[r2SCAN + a Boltzmann size-effect model] LiIr [#187], single-crystalline, (11-20) top surface, I ∥ [0001], specularity parameter p = 0 at all surfaces (remark: not checked against measurements; its bulk resistivity comes from a calculation that missed its lab check): ρ_film (5 nm, 295 K) = 3060 μΩ cm, ρ_film (10 nm, 295 K) = 2120 μΩ cm, ρ_film (20 nm, 295 K) = 1650 μΩ cm
[DFT (r2SCAN)] amorphous In-Ga-Zn oxide (In:Ga:Zn = 1:3:2), O atom (bonded to 2 Ga and 1 Zn; 3.47 Å from the defect) at an O vacancy holding two H (charge +2; as one H on metal and a hydroxyl; the missing O was bonded to 2 Ga and 1 Zn; nearest metals Ga at 1.7 Å, Zn at 1.9 Å, Ga at 2.5 Å, Ga at 3.1 Å and In at 3.5 Å) (remark: not checked against measurements; a learned potential made the glass; without the cell's charged background, about 0.2 eV higher per unit of positive charge; with the core hole its sign may differ): initial-state contribution to the O 1s binding energy shift from the average over O atoms in the defect-free film = 0.29 eV, initial-state ΔBE(O 1s) vs. the same atom without the defect = -0.13 eV
[DFT (r2SCAN)] polar orthorhombic (Pca21) ZrO2 with Sc on 3.12% of the cation sites and Ta on 3.12% of the cation sites, no applied stress, one SQS realization with cell contents Zr30ScTaO64 (remark: not checked against measurements): bulk modulus K (VRH) = 203 GPa, polycrystalline shear modulus in the Hill approximation = 106 GPa
[r2SCAN+rVV10] Si(001) surface with a 2×1 surface unit cell and Cl termination, reaction SiH3(g) + Cl* → SiH3Cl(g) (abstraction by a radical) at a surface Ge atom next to Ge, surface supercell of 2.36 nm² (remark: not checked against measurements): adsorption energy of the reactant before it reacts (negative values mean binding) = -0.15 eV, energy of the separated products relative to the separated reactants = -1.01 eV, reaction energy from separated reactants to adsorbed products, before desorption = -1.26 eV, energy needed to release the adsorbed product into the gas phase = 0.25 eV
[DFT (r2SCAN)] Al replacing Si at the Σ5 (210) symmetric tilt boundary about [001] in fluorite-structured NiSi2, replacing silicon 2.0 Å from the grain-boundary plane, one solute atom for every 1.30 nm² (remark: not checked against measurements): energy change on moving the solute from a substitutional site in bulk NiSi2 to the segregation site = 0.16 eV
[harmonic transition-state theory on optB88-vdW//rev-vdW-DF2] elementary step CH3C(C)C(CH3)O* + O* → CH3C(C)C(CH2)O* + OH* on Ru(0001) (remark: the same calculation in rev-vdW-DF2 missed its lab check on barriers; the barrier may be too low, as DFT didn't follow the whole path): log10 of the forward rate coefficient in s⁻¹ per surface site at 200 °C, for unit coverages of the reactants = -0.4, log10 of the forward rate coefficient in s⁻¹ per surface site at 300 °C, for unit coverages of the reactants = 1.8, log10 of the forward rate coefficient in s⁻¹ per surface site at 400 °C, for unit coverages of the reactants = 3.3, common logarithm of the rate constant of the back reaction in s⁻¹ per site, at 300 °C and unit coverages = 7.0
[ωB97M-V//ωB97X-D3(BJ)] gas-phase dissociative electron attachment e⁻ + InMe(OiPr) → In(OiPr)⁻ + CH3 (remark: not checked against measurements): reaction threshold energy from thermochemistry at 0 K = 0.49 eV
[B3LYP-D4/C-PCM] first transition state of the Si-N bond-breaking wet-etch reaction of SiF3-N(SiH3)2 (SiN_x cluster model) with aqueous HF2⁻, 3 further explicit waters, etchant at 1 mol/L, associative path; at this point: Si-F forms and H transfer: Si-N bond distance (bond to the leaving group) = 1.685 Å, magnitude of the unstable-mode frequency = 133 1/cm, Si-F distance (forming bond) = 2.408 Å, ∠(incoming group···central atom–leaving group) = 81 degrees
[LC-ωPBE-D3(BJ)/SMD//B3LYP-D4] aqueous cleavage of the Sn-O bond of Sn(OH)3-OSn(OH)3 (a cluster model of SnO2) by oxalic acid, plus 3 explicit H2O, etchant conc. 1 M, route beginning with attachment of the incoming group to the metal (remark: this method missed its lab check; includes the metal's uptake of water; the metal may hold too few waters; forms with a further bridge, which can be much lower, were left out): third-intermediate free energy relative to infinitely separated reactants (non-water ligand added to the metal, bond still intact, T = 25 °C) = -153.8 kJ/mol, Gibbs free energy of the product complex relative to the separated reactants at 25 °C = -103.9 kJ/mol
[r2SCAN-D4//PBE0-D3(BJ)] gas-phase reaction MoH5 → MoH4 + H (remark: not checked against measurements): BDE_298 = 208.7 kJ/mol
[TASK on r2SCAN+rVV10 geometries] a shorted capacitor of wurtzite AlN (0001) between Pt(111) electrodes, 10 cation planes thick, fcc Pt strained to fit the film, abrupt single-domain model (remark: the same calculation in HSE06 missed its lab check; an electrode reconstructed): n-type SBH (polarization away from the interface) = 4.37 eV, electron injection barrier at the electrode to which the polarization points = 4.43 eV, φ_Bp at the interface where P points from the electrode into the film = 1.64 eV, Φ_p (P pointing toward the interface) = 1.59 eV
[r2SCAN+rVV10] non-crystalline SiC hydrogenated to 42 at.% H (cell formula Si40C44H60), one CO2 molecule, most stable location in one simulation box, center-to-nearest-atom distance in undisturbed glass: 1.94 Å, shortest contact: C···H 2.09 Å (remark: not checked against measurements; the glass is a bond-switching model; for the intact gas, which may also react with the glass): E_sol (vs. free gas, < 0 if bound) = 0.45 eV, ZPE correction to E_sol = 0.04 eV
[RPBE on r2SCAN geometries] W interstitial in a-Hf41Si11N48, seeded in the largest open-volume sites and relaxed, site-averaged (remark: the same calculation in r2SCAN missed its lab check; a learned potential made the glass; single hops understate the barrier to diffusion): lowest single-hop migration barrier = 1.40 eV, solution energy at the saddle point of the lowest-barrier hop, relative to bulk W = 3.43 eV
[PBE0-D3(BJ)//ωB97X-D3(BJ)] gas-phase dissociative ionization e⁻ + MoCpMe → MoCp⁺ + CH3 + 2 e⁻ (remark: not checked against measurements): reaction threshold energy from thermochemistry at 0 K = 8.77 eV
[LAK on r2SCAN geometries] amorphous In-Ga-Zn-O (In:Ga:Zn = 2:1:2), O atom (bonded to 1 In, 1 Ga and 2 Zn at 1.95 to 2.16 Å), pristine, quenched model 4 (remark: such values missed their lab check; a learned potential made the glass; the sign means little, as η is near 1): ¹⁷O quadrupolar coupling constant C_Q = 1.63 MHz
[CCSD(T)//ωB97X-D3(BJ)] H-loss channel forming GeH2Br⁻ in DEA to gaseous GeH3Br (remark: not checked against measurements): reaction threshold energy from thermochemistry at 0 K = 1.10 eV